Compound; Space group; Method; Result
PaLiKSe3; P21/m, No. 11; r2SCAN+rVV10; magnitude of ms(Pa) with SOC 0.87 Bohr magnetons
UAcBa2O6; P21/c, No. 14; r2SCAN+U; "magnitude of ms(U) with SOC 0.84 Bohr magnetons; spin contribution to the total magnetic moment with SOC 0.95 μB per formula unit"